Computed values

crystal & symmetry & method & remark & transverse speed of sound in a polycrystal [km/s] & elastic Debye temperature [K] \\
\hline
YIn$_{3}$Sb$_{2}$Se$_{6}$ & Cm & PBEsol & - & 1.687 & 186.1 \\
ThLi$_{2}$Cs$_{2}$O$_{4}$ & C2/m & PBEsol & - & 1.942 & 251.3 \\
Pd$_{8}$MoCr & P4/m & PBEsol & not the ground state & 2.683 & 367.9 \\
Ag$_{2}$Au$_{3}$Cd$_{3}$ & C2/m & PBEsol & - & 1.270 & 164.4 \\
Zn$_{2}$TlKF$_{6}$ & Fm$\bar{3}$m & PET-MAD-S 1.6 (machine-learned potential) & - & 2.427 & 338.6 \\
InTl$_{2}$Sc$_{3}$Te$_{6}$ & C2/m & PBEsol & - & 1.888 & 201.3 \\
ordered Mg$_{0.5}$Hg$_{0.5}$Te & Pmn2$_{1}$ & PBEsol & - & 1.468 & 151.8 \\
HfTi2FeOs2Al6 & Imm2 & PBEsol & - & 2.598 & 358.3 \\
TiPb$_{2}$SiO$_{6}$ & P4/mmm & PBEsol & - & 3.574 & 529.4 \\
In$_{4}$YLa$_{3}$S$_{12}$ & Pm & PBEsol & - & 2.200 & 261.0 \\
Cs2Li4Br3Cl3 & I222 & PBEsol & - & 1.666 & 185.3 \\
Al$_{8}$NP$_{7}$ & P$\bar{4}$m2 & PBEsol & - & 4.489 & 559.5 \\
K2LiBi & Cmcm & PBEsol & - & 1.563 & 156.0 \\
Cu$_{6}$Pt$_{5}$Co & P$\bar{6}$2m & EAM (force field) & - & 1.809 & 261.5 \\
MnCo5Pd2 & I4/mmm & PBEsol & - & 3.184 & 463.6 \\
Ba2Rh4Ga2AsP & Amm2 & HSE06 & - & 2.505 & 300.0 \\
Be3Mg2CdSe6 & C2 & PET-MAD-S 1.6 (machine-learned potential) & - & 2.606 & 310.0 \\
AgHg$_{3}$ & Cmmm & PBEsol & - & 0.774 & 95.08 \\
InNi$_{2}$Fe$_{2}$ & R$\bar{3}$m & PBEsol & - & 2.077 & 300.7 \\
ZrAg$_{2}$Cs$_{2}$S$_{4}$ & C222 & PBEsol & - & 1.833 & 200.0 \\
NiFeV$_{4}$ & P4/mmm & PBEsol & - & 2.664 & 391.0 \\
Mg3BeSe4 & P-43m & PET-OMAD-S (machine-learned potential) & - & 2.420 & 281.7 \\
AlNb & P2$_{1}$/m & PBEsol & - & 3.227 & 423.1 \\
PbSnFe$_{2}$ & Imm2 & SevenNet-l3i5 (machine-learned potential) & - & 1.958 & 242.8 \\